Simulation summary

r²SCAN with HSE06 band edges run on MgZn7Se8 [F-43m], As on Zn's site, an ordered alloy, on the 4b site with 4 Se neighbours at a mean 2.47 Å, in the growth that favours it most, with chemical potentials relative to the elements of 0 eV for As and -1.47 eV for Zn (remark: not checked against measurements) finished: E_form at the VBM (q = +2) = 0.06 eV, E_form at the VBM (q = +1) = 0.19 eV, E_form at the VBM (q = 0) = 1.93 eV, E_form at the VBM (q = -1) = 4.07 eV, defect formation energy E^f for a mid-gap Fermi level = 1.44 eV
r²SCAN with HSE06 band edges run on Ga7AlAs8 [F-43m, #216], interstitial copper atom (Cu_{i}), ordered phase of the alloy, optimal growth conditions for incorporation, Cu chemical potential 0 eV relative to its elemental reference (remark: a lower state may be missing; the guest may have taken a host atom's site; not checked against measurements) finished: E_form at the VBM (q = -1) = 3.79 eV
r²SCAN with HSE06 band edges run on InAl3P4 [P-43m], Cu on Al's site, an ordered alloy, in the growth that favours it most, with chemical potentials relative to the elements of -0.08 eV for Cu and -1.28 eV for Al (remark: not converged with the cell's size; not checked against measurements) finished: E_form at the VBM (q = +1) = 1.76 eV
r²SCAN+rVV10 with HSE06 band edges run on GaAlSb2 [P-4m2, #115], interstitial titanium atom (Ti_{i}), ordered phase of the alloy, optimal growth conditions for incorporation, Ti chemical potential -1.04 eV relative to its elemental reference (remark: a lower state may be missing; the defect may not keep this charge in a larger cell; an unsure finite-size correction; not checked against measurements) finished: E_form at the VBM (q = +4) = 2.13 eV
r²SCAN with HSE06 band edges run on cubic calcium fluoride, phosphorus substituting for fluorine (P_{F}), at the chemical-potential limit giving the lowest formation energy, Δμ(P) = -0.14 eV, Δμ(F) = -5.08 eV (elemental references) (remark: not checked against measurements) finished: E_form at the VBM (q = +2) = -4.19 eV, E_form at the VBM (q = +1) = 0.47 eV
r²SCAN with HSE06 band edges run on cubic Dy2O3 [Ia-3, #206], Fe replacing Dy, Wyckoff 8a, coordination shell 6 × O, mean distance 2.28 Å, μ − μ(element) = 0 eV for Fe and 0 eV for Dy (remark: the guest's 4f shell is frozen; not checked against measurements) finished: E_form at the VBM (q = +2) = 3.78 eV, E_form at the VBM (q = +1) = 4.93 eV, E_form at the VBM (q = 0) = 6.36 eV, E_form at the VBM (q = -1) = 9.97 eV, E_form at the VBM (q = -2) = 15.27 eV, defect formation energy E^f for a mid-gap Fermi level = 6.36 eV
r²SCAN with HSE06 band edges run on YAG (yttrium aluminum garnet) [Ia-3d, #230], rhenium substituting for aluminum (Re_{Al}), Wyckoff 16a site with 6 O neighbours, mean distance 1.92 Å, under the most favourable growth conditions, Δμ_Re = 0 eV and Δμ_Al = -4.69 eV relative to the elemental phases (remark: an unsure finite-size correction; not checked against measurements) finished: E_form at the VBM (q = +4) = -6.75 eV, E_form at the VBM (q = +3) = -6.09 eV
r²SCAN with HSE06 band edges run on GaAl3P4 [P-43m, #215], cadmium substituting for aluminum (Cd_{Al}), chemically ordered alloy, growth conditions giving the lowest formation energy, Δμ(Cd) = -0.07 eV, Δμ(Al) = -1.23 eV with respect to elemental Cd and Al (remark: the defect may not keep this charge in a larger cell; not checked against measurements) finished: E_form at the VBM (q = +2) = 2.14 eV, E_form at the VBM (q = +1) = 1.67 eV